Simulation summary

PBEsol+DMFT predicts that Sc₂RuPt in P4/mmm, tetragonal has a largest long-lived d-shell local moment in the paramagnetic state of 0.049 μB, a largest instantaneous d-electron local moment of 1.419 μB and a quasiparticle mass renormalization of 1.013. PBEsol+DMFT predicts that CoNi₂ in Fmmm, orthorhombic has a largest long-lived d-shell local moment in the paramagnetic state of 1.113 μB, a largest instantaneous d-electron local moment of 1.697 μB and a quasiparticle mass renormalization of 2.487.